- TaTi₄SiGe₆ (P2): BLYP (remark: doubtful: the cell and its end members may not have kept one structure) energy relative to the composition-weighted average of Ti₂SiGe₃ and Ti₂TaGe₃ in their P2/c forms -1.188 meV per atom